According to HSE06, H at an interstitial site near the interface between (1-100)-oriented 4H-SiC and its SiO2 overlayer (5.6 Å deep in the amorphous SiO2 measured from interface #2, number of O bonds 1 for charge +1 e and 1 for charge -1 e) (remark: one site in one model; includes a wider rearrangement of the stack; its rebonding leaves an atom further out short of a bond; involves a charge that breaks a bond of the interface's own; the H stays a proton, with its electrons on the stack's own atoms; not converged with the cell's size; its depth differs with its charge; this method missed its lab check; includes rebonding) has a ΔQ (+1/-1) of 18.5 amu^½ Å. According to DD-r²SCAN, the F–vacancy complex (F_O–V_O) in low quartz (silicon(IV) oxide) (spin magnetic moments of 1 and 0 μB in charge states +2 and +1, respectively, metastable in charge state +1) (remark: one charge is never the lowest (negative U); the pair isn't bound at some charges) has a (2+/1+) thermodynamic transition level above the valence band edge of 4.29 eV and a (2+/1+) thermodynamic transition level below the conduction band edge of 6.29 eV. At the PBE0-D3(BJ)//ωB97X-D3(BJ) level, the gas-phase dissociative ionization e⁻ + SbMe2(NHtBu) → SbMe2 + NHtBu⁺ (rearranged) + 2 e⁻ (remark: not checked against measurements) shows a thermodynamic energy threshold E_thr at 0 K of 7.39 eV. According to binary-encounter-Bethe (BEB) theory on G0W0 levels//ωB97X-D3(BJ), gaseous W(N2) (name: (dinitrogen)tungsten) (remark: not checked against measurements; a ground state's spin is unsure) has a total electron ionization (EI) cross-section maximum of 10.7 Å² and an electron energy at the ionization cross section maximum of 60 eV. At the PBEsol on HSE06 geometries level, F on O's site next to Ti on Hf's site in HfSiO4 in I41/amd (charge -1, spin 1, about Cs symmetry, nucleus: Hf with 8 O at 2.10 to 2.31 Å, 3.55 Å from the atom with the most spin) (remark: hardly checked against measurements for such a metal; the isotropic part lacks core polarization) shows a ¹⁷⁷Hf Fermi contact hyperfine interaction of 9.16 MHz and a ¹⁷⁷Hf anisotropic hyperfine parameter b (A∥ = a + 2b) of -0.20 MHz. At the r²SCAN on HSE06 geometries level, a pair made of vanadium substituting for Si and F in an interstitial position in 4H-carborundum (4H polytype, charge -1, spin 1/2, on the hexagonal site of Si, about Cs symmetry, nucleus: V with 1 F at 1.89 Å and 4 C at 1.99 to 2.03 Å, part of the defect and with the most spin) shows a local spin population from Voronoi analysis of 0.986 electrons. At the RPBE//rev-vdW-DF2 level, the reaction CHOH* → HCO* + H* on Al-terminated NiAl(100) (remark: not checked against measurements) shows a reaction energy with each species adsorbed separately of -1.40 eV. At the HSE06-D3(BJ)//r²SCAN+rVV10 level, the reaction H2(g) + C2H5* → H* + C2H6(g) (exchange with a surface group; the molecule's H atom bonds to the surface group's C atom, and the rest of the molecule stays on the surface) at a surface Al atom on otherwise clean AlN(10-10) (a neighbouring N bears H, 1.23 nm² cell) (remark: not checked against measurements) shows an adsorption energy of the reactant before it reacts (negative values mean binding) of -0.32 eV, an E(separated products) − E(separated reactants) of -0.07 eV, a ΔE_rxn from the separated reactants to the adsorbed products, prior to desorption of -0.62 eV and an energy required to desorb the gaseous product of 0.55 eV.